Computed values

[PBE] caesium hexafluoroplatinate(IV) (P3̄m1, no. 164): formation energy = -2.18 eV/atom
[r2SCAN] dichromium boride (I4/mcm, no. 140): formation energy = -0.22 eV/atom